Q: What does DFT (PBEsol) give for a Sc atom occupying a Ga lattice site in D03 GaFe₃ (25% Sc)?
A: The electronic DOS in a window of about ±0.4 eV centered on the Fermi energy is 0.952 states/eV per atom, the spin polarization near E_F is -27.31 %, the total magnetic moment per cell is 23.85 μ_B and the max. atomic spin moment m_s is 2.450 μ_B.

Task: estimate the DFT (PBEsol) result for a neutral Sb monovacancy in cubic PtSbS (space group P2₁3, #198) (24-atom cell).
Answer: electronic DOS in a window of about ±0.4 eV centered on the Fermi energy 0.455 states/eV per atom

Task: estimate the hybrid DFT (HSE06) result for tetragonal RuNi₂Pt₂Pd intermetallic (space group I4̄m2, #119) (remark: doubtful: the cells may be in different spin or electronic states, so their differences needn't come from the stated change).
Answer: electronic DOS in a window of about ±0.4 eV centered on the Fermi energy 0.549 states/eV per atom

Task: estimate the hybrid DFT (HSE06) result for tetragonal CaZr₂Pd₉ intermetallic (space group P4/mmm, #123).
Answer: electronic DOS in a window of about ±0.4 eV centered on the Fermi energy 0.217 states/eV per atom